Calculated properties

[r2SCAN meta-GGA] PdRh4Ta5 [P4/mmm] (remark: metallic, and in good metals electrons carry most of the heat): bulk over shear modulus = 2.87, longitudinal sound speed = 4.91 km/s, transverse sound speed = 2.40 km/s, mean sound speed = 2.69 km/s, Debye temperature = 320 K, minimum lattice thermal conductivity = 0.86 W/(m K)
[r2SCAN meta-GGA] In3PdLa2 [Pmm2]: energy of formation = -0.74 eV per atom
[r2SCAN meta-GGA] Ga6Mg2Ca [P6/mmm]: permittivity at 633 nm (ε1) = -1.2, permittivity at 633 nm (ε2) = 31
[r2SCAN meta-GGA] SnV6As [Pm-3]: colour CIELAB (L*) = 82, colour CIELAB (a*) = 2, colour CIELAB (b*) = 2, colour CIELAB (C*) = 2
[r2SCAN meta-GGA] SnIn2Pd3La3 [Amm2]: states at Fermi level with spin-orbit coupling = 0.64 per eV per atom
[r2SCAN+rVV10] SnCdCsCl5 [C2/c]: electrons per atom (filled shells, Cs 5p) = 6.0, band centre from the valence band top (filled shells, Cs 5p) = -7.42 eV, electrons per atom (filled shells, Cd 4d) = 10, band centre from the valence band top (filled shells, Cd 4d) = -8.22 eV, electrons per atom (filled shells, Sn 5s) = 1.9, band centre from the valence band top (filled shells, Sn 5s) = -4.73 eV
[r2SCAN meta-GGA] RhNi5Mg6 [Cmmm]: bulk modulus = 102 GPa
[r2SCAN meta-GGA] SnInRh4Mg2 [P4/mmm]: shear modulus = 86.0 GPa, Young's modulus = 219 GPa, Poisson ratio = 0.27, density = 9.28 g/cm³, hydrostatic bulk modulus = 160 GPa, universal anisotropy index = 0.12